{"formula": "WMnB(001) surface", "sg": "Pnma, #62", "case": "Mn-terminated, with B beneath", "xc": "r2SCAN", "site-projected magnetic moment of the outermost Mn atoms [μ_B]": 3.88}
{"formula": "K2LiGaF6", "sg": "Fm-3m, #225", "case": "substitutional silicon impurity at the gallium site, in the growth that favours it most", "xc": "r²SCAN with HSE06 band edges", "remark": "further charges may be stable", "formation energy (charge +1, Fermi level at VBM) [eV]": -5.64, "formation energy (charge -1, Fermi level at VBM) [eV]": 11.27}
{"formula": "Ti2FeNiSb2(0001) surface", "sg": "R3m, #160", "case": "Sb-terminated, with Ni beneath", "xc": "r2SCAN", "workfunction [eV]": 5.0}
{"formula": "RbZn4(BO3)3", "sg": "P2/c", "case": "Si on B's site, site 4g at 0.19 0.15 0.95, in the growth that favours it most", "xc": "r²SCAN with HSE06 band edges", "remark": "further charges may be stable", "formation energy ΔE_f with the Fermi level at the center of the bandgap [eV]": 0.57}
{"formula": "Zr2Pt2GaBi", "sg": "I-42d", "case": "(001) surface, ending in 2 Pt over Zr2GaBi, from the bulk band edges", "xc": "HSE06", "IP [eV]": 4.9}
{"formula": "Cr4AlB6", "sg": "Cmmm", "case": "(010) surface, ending in Al over Cr and, on the other side, ending in Cr over B", "xc": "r2SCAN", "average surface formation energy [J m⁻²]": 2.35, "isotropic part of the mean tensile surface stress [N/m]": 0.6}
{"formula": "Sm2Ta2O7Cl2(010) surface", "sg": "C2/m, #12", "case": "Sm2Ta2O7Cl2-terminated, with Sm2Ta2O7Cl2 beneath, from the bulk band edges", "xc": "r2SCAN", "remark": "4f levels left out", "IP [eV]": 6.8}
{"formula": "LaNiBN", "sg": "P4/nmm, #129", "case": "neutral lanthanum monovacancy, La-rich", "xc": "r2SCAN", "energy of formation [eV]": 3.8}